{"compound": "La2C3", "space_group": "C2/m", "method": "DFT-PBEsol", "logarithmic mean energy of the phonons that couple [meV]": 18.8, "London penetration depth without defects [nm]": 55, "coherence length without defects [nm]": 90, "spread of the superconducting gap over the Fermi surface [%]": 75, "product of λ and the phonons' mean square energy [meV²]": 830}
{"compound": "ScTiAl6", "space_group": "Fm-3m, cubic", "method": "DFT-PBEsol", "logarithmic mean energy of the phonons that couple [meV]": 27.1, "product of λ and the phonons' mean square energy [meV²]": 224}
{"compound": "ZrTi2O", "space_group": "Cmmm, orthorhombic", "method": "DFT-PBEsol", "logarithmic mean energy of the phonons that couple [meV]": 25.4, "London penetration depth without defects [nm]": 62, "coherence length without defects [nm]": 3111, "product of λ and the phonons' mean square energy [meV²]": 301}
{"compound": "LiCoTaSe4", "space_group": "R3m, rhombohedral", "method": "DFT-PBEsol", "logarithmic mean energy of the phonons that couple [meV]": 11.2, "London penetration depth without defects [nm]": 126, "coherence length without defects [nm]": 22, "spread of the superconducting gap over the Fermi surface [%]": 86, "product of λ and the phonons' mean square energy [meV²]": 237}